formula; space group; system; method; remark; result
wurtzite GaN; -; Mn–N defect pair (Mn_Ga–Nᵢ), charge 0, spin 5/2, about C1 symmetry, nucleus: Ga with 4 N at 1.92 to 1.96 Å, 3.13 Å from the atom with the most spin; HSE; "a state with opposed spins is lower; not HSE06's ground state; the isotropic part lacks core polarization"; "isotropic ⁶⁹Ga hyperfine coupling a 10.6 MHz; axial ⁶⁹Ga hyperfine coupling b (A∥ = a + 2b) 0.76 MHz"
AlN(0001) partially F-terminated (0.75 F per top Al); -; etch step *AlF + HF(g) → *AlF-F + H (on 1 N) (HF splitting its H-F bond), at a site with one Al that starts bonded to F at 1.67, N at 1.91, N at 1.93 and N at 1.93 Å, 1.00 nm² cell; r2SCAN+rVV10; "not checked against measurements; a higher saddle may lie on the way; the polar slab has an unscreened field; the saddle covers only a later part of the step; the saddle covers only part of the step"; reverse barrier 0.79 eV
formation of AlH(CH₂)(CH₃) and HF from AlH(CH₃)₂ and a free F atom via gas-phase abstraction; -; -; ωB97M-V//ωB97X-D3(BJ); "this method missed its lab check on activation energies; the saddle lies below the separated products"; activation enthalpy at 298 K (from separated reactants, doublet path) -185.2 kJ/mol
amorphous In-Ga-Zn oxide (In:Ga:Zn = 1:3:2); -; "Ga atom (bonded to 4 O; 3.78 Å from the defect) at interstitial H (charge -1; as H on metal; nearest metals In at 1.9 Å, Ga at 1.9 Å, Zn at 2.0 Å, Ga at 3.1 Å and Ga at 3.3 Å)"; LAK on r2SCAN geometries; "such values missed their lab check; a learned potential made the glass; usually not the lowest form at this charge"; quadrupole coupling C_Q of ⁷¹Ga -22.7 MHz
S on As's site with added H near the interface of Al2O3 on As-terminated In0.5Ga0.5As(001); -; depth 4.0 Å in the In₀.₅Ga₀.₅As, upper As-terminated (001) face against Al₂O₃, interface 1; HSE; "one site in one model; shallow levels aren't counted; its depth differs with its charge"; "stable charge with the Fermi level at the VBM of In0.5Ga0.5As 2 e; stable charge with the Fermi level at the CBM of In0.5Ga0.5As 0.00 e"
atomic N adsorbed on Ru(0001) precovered with 1.3 dmpd per nm²; -; 1.59 nm² cell, dmpd: 2,4-dimethylpentadienyl; RPBE//rev-vdW-DF2; the same calculation in rev-vdW-DF2 missed its lab check on clean surfaces; formation energy (against NH3(g) and H2(g)) 0.04 eV
HfZrO₄; No. 7; Sc–vacancy defect pair (Sc_Hf–V_O), O position, neighbour shell 2 Hf + 1 Zr averaging 2.11 Å, spin moment 1 μB at q = +2, 0 μB at q = +1; r²SCAN; "one charge would lose its carrier to a band; such energies were too low in their lab check"; vertical emission energy if radiative (electron capture at charge +2) 3.61 eV
short-circuited TaN(111)/Pca2_1-Hf₀.₅Zr₀.₅O₂(001)/TaN(111) heterostructure with each electrode terminated by its Ta plane; -; 8 cation planes thick, ordered alloy, rock-salt TaN strained to fit the film, abrupt single-domain model, polarization counted from cubic fluorite, with 1/2 O added and 1/2 H added for each outermost cation at its top interface; PBEsol on r2SCAN+rVV10 geometries; "not checked against measurements; an electrode reconstructed; a band edge may be pinned at the Fermi level; such voltages were far off in lab checks, mostly with the wrong sign"; built-in voltage (top electron barrier minus bottom, at zero displacement field) -0.42 V
CHOH on CO/Rh(211) at a precoverage of 9.4 CO/nm²; -; A = 1.07 nm²; r2SCAN+rVV10//rev-vdW-DF2; "the same calculation in rev-vdW-DF2 missed its lab check on clean surfaces; an adsorbed state may be short-lived; the slab's lower magnetic state isn't used"; change in adsorption energy from the clean surface (positive if weaker) 0.45 eV
alpha-quartz GeO2; P3121; F on O's site next to a vacancy of O, in its lowest form at each charge; r²SCAN; not checked against measurements; "lowest principal value of the elastic dipole (positive if it expands the crystal) (charge -1, Fermi level at the valence band top) -8.8 eV; middle principal value of the elastic dipole (positive if it expands the crystal) (charge -1, Fermi level at the valence band top) -2.6 eV; highest principal value of the elastic dipole (positive if it expands the crystal) (charge -1, Fermi level at the valence band top) 0.2 eV"
hafnon (HfSiO₄); -; N–N defect pair (N_O–N_O), charge +1, spin 1/2, about C1 symmetry, nucleus: Si with 3 O at 1.60 to 1.61 Å and 1 N at 1.78 Å, 1.78 Å from the atom with the most spin; r2SCAN on HSE06 geometries; a lower, rearranged state exists; net spin on the atom (in its Voronoi cell) 0.007 electrons
Fe_2 on clean MgO(100); -; without surface reaction; r2SCAN+rVV10; "this method missed its lab check; the heaped form may be barely stable, or a saddle"; energy of the heaped or upright form less the flat-lying form 0.53 eV
4H-SiC; No. 186; B–Cl defect pair (B_Si–Cl_C), lowest-energy configuration for each charge state; HSE; not checked against measurements; "relaxation volume (charge 0) 5.2 Å³; slope of the formation energy with tensile biaxial strain in the (001) plane (charge 0) -187 meV/%; slope of the formation energy with tensile strain under uniaxial stress along [100] (charge 0, minimum over orientations) -109 meV/%; slope of the formation energy with tensile strain under uniaxial stress along [100] (charge 0, maximum over orientations) -46 meV/%"
regular Si-N bond near the interface of nitrided SiO2 on Si0.75Ge0.25(110) strained to Si; -; 0.2 Å into the amorphous SiO2 from interface 1, total charge 0, reaction: Si-N + H2 → Si-H + H-N; HISS; "one path at one site in one model; may include a change elsewhere in the stack; not checked against measurements"; "forward barrier 1.19 eV; reverse barrier 2.10 eV; reaction energy (final less initial state) -0.91 eV"
amorphous In-Ga-Zn oxide (In:Ga:Zn = 1:4:1); -; "O atom (bonded to 3 Ga; 2.53 Å from the defect) at an O vacancy holding two H (charge +2; as one H on metal and a hydroxyl; the missing O was bonded to 2 Ga and 1 Zn; nearest metals Ga at 1.9 Å, Ga at 2.2 Å, Zn at 2.6 Å, Ga at 3.0 Å and Ga at 3.6 Å)"; LAK on r2SCAN geometries; "such values missed their lab check; a learned potential made the glass"; quadrupole coupling C_Q of ¹⁷O 5.59 MHz
Si–N bond rupture upon HF attack on the silicon nitride model compound Si(NH₂)₂(OH)-NHSiH₃ in aqueous media; -; no additional explicit waters, 1 M etchant, associative pathway; ωB97M-V/SMD//B3LYP-D4; this method missed its lab check; "Gibbs energy of the reactant complex relative to the separated reactants (25 °C) -7.7 kJ/mol; Gibbs energy of the first transition state relative to the separated reactants (Si-F forms, 25 °C) 12.1 kJ/mol; Gibbs energy of the first intermediate relative to the separated reactants (adduct, 25 °C) -73.9 kJ/mol; Gibbs energy of the second transition state relative to the separated reactants (H transfer, 25 °C) 42.8 kJ/mol; Gibbs energy of the second intermediate relative to the separated reactants (adduct, 25 °C) -9.7 kJ/mol; Gibbs energy of the third transition state relative to the separated reactants (Si-N breaks, 25 °C) -3.7 kJ/mol"
vitreous Si₄O₅N₂; -; reaction Si-O + HBr → Si-Br + H-O of one molecule with one Si-O bond, in the final state after cleaving one typical 1.64 Å bond of a 117° Si–O–Si bridge, attacked Si center with 3 O and 1 N ligands, leaving O linked to 2 Si; r2SCAN+rVV10; a learned potential made the glass; "Bader charge of the attacked Si 3.10 e; Bader charge of the leaving O -1.50 e; Bader charge of the molecule's Br -0.67 e; Bader charge of the transferred H 0.66 e"
alpha-Al₂O₃; -; C–Y defect pair (C_Al–Y_Al), charge 0, spin 1/2, about C1 symmetry, nucleus: O with 1 C at 1.38 Å and 3 Al at 1.95 to 2.18 Å, 1.38 Å from the atom with the most spin; HSE; -; "isotropic ¹⁷O hyperfine coupling a -14.0 MHz; axial ¹⁷O hyperfine coupling b (A∥ = a + 2b) -13.4 MHz; quadrupole coupling eQVzz/h of ¹⁷O -8.85 MHz; field-gradient asymmetry η 0.23; net spin on the atom (in its Voronoi cell) 0.066 electrons; net s spin on the atom (in its PAW sphere) 0.002 electrons"
MgZnSe₂; No. 115; Ca atom occupying a Mg lattice site (Ca_Mg), ordered alloy; DD-RSH-CAM; a charge may not be stable; "highest stable charge 2 e; lowest stable charge 0.00 e"
HfSSe/HfSe₂ heterobilayer (HfSSe on top, ordered Se-Hf-S from the bottom) under interlayer sliding from AbC AbC to AbC BcA stacking; -; stacking sequence read from the bottom up, capital letters denote anions, lattice-matched by strain; LDA; not checked against measurements; lattice constant 3.645 Å
hydroxylated monoclinic ZrO2(001), with 7.5 bridging OH per nm²; -; "band of the bend of OH bonded to two Zr (the 4th highest in wavenumber of 4 such; one mode per cell) at the reacting site after the step O-H* + MoO2Cl2 → O-MoO2Cl* + HCl, 1.1 nm² cell"; rev-vdW-DF2; "not checked against measurements; the product may have lower forms; less sure, as it couples to atoms that were held"; infrared intensity (per cell, field normal to the surface) 0.8 km/mol
amorphous multicomponent oxide with In, Ga and Zn cations in a mole ratio of 1:3:6; -; "Zn atom (bonded to 4 O and 1 H; to 4 O without the defect; 1.84 Å from the defect) at interstitial H (charge -1; as H on metal; nearest metals Zn at 1.6 Å, Zn at 1.8 Å, Zn at 2.6 Å, Ga at 2.9 Å and Ga at 3.4 Å)"; LAK on r2SCAN geometries; "such values missed their lab check; a learned potential made the glass; usually not the lowest form at this charge; includes a lasting rearrangement of the glass"; quadrupole coupling C_Q of ⁶⁷Zn 31.9 MHz
In-Ga-O in the amorphous phase (In:Ga at. ratio 1:1); -; O atom (bonded to 2 In and 1 Ga at 1.81 to 2.17 Å), sample 5, generated by quenching, no defect introduced; r²SCAN; "such values missed their lab check; a learned potential made the glass"; "quadrupole coupling C_Q of ¹⁷O 5.03 MHz; field-gradient asymmetry η 0.83"
Si(111), with one Cl on each top Si atom; -; etch step (*Si)3SiCl + NH3(g) → (*Si)3Si(NH2) + HCl(g) (NH3 replacing Cl), 1.15 nm² cell; HSE06-D3(BJ)//r2SCAN+rVV10; r2SCAN+rVV10 missed its lab check on barriers; "activation barrier (from the adsorbed state) 0.96 eV; transition-state energy (relative to the separated reactants) 0.84 eV; reverse barrier (from the adsorbed products) 0.68 eV; overall barrier (largest rise from any state to a later one, desorption included) 0.96 eV"